Simulation summary

1. BiSbSe₃ (C2/m, monoclinic): PBE+D3(BJ) atomic volume 27 Å³ per atom
2. TaNbMoP3 (Amm2), -2% uniaxial strain along [100]: r²SCAN unit-cell edge length a 6.400 angstrom, unit-cell edge length b 3.317 angstrom, lattice parameter c 17.30 angstrom, crystal density 8.368 g/cm³, average nearest-neighbour interatomic distance 2.482 angstrom, shortest Nb–neighbor distance in the first coordination shell 2.508 angstrom